| compound | symmetry | system | method | remark | formation enthalpy change of the defect in charge state +1 with +2% equibiaxial strain in the (001) plane, Fermi energy at the valence-band edge [meV] |
|---|---|---|---|---|---|
| alpha-quartz silicon(IV) oxide | No. 154 | complex formed by a substitutional carbon impurity at the oxygen site and the potassium interstitial (C_O–K_i), ground-state configuration in each charge state | HSE06 | the supercell may bias an open shell's anisotropy; depends on the cell's size; it may have changed its form; not checked against measurements | -267 |
| ordered Hf0.5Zr0.5O2 | No. 7 | complex formed by a substitutional aluminum impurity at the hafnium site and a substitutional tungsten impurity at the hafnium site (Al_Hf–W_Hf), atomically ordered alloy, global-minimum geometry for each charge state q | HSE06 | it may have changed its form; not checked against measurements | -126 |